[As(OH)3] dissolved in water, trigonal pyramidal, singlet; B3LYP-D4/C-PCM with no outer waters; shortest bond length from As to hydroxide 1.812 Å; longest bond length from As to hydroxide 1.828 Å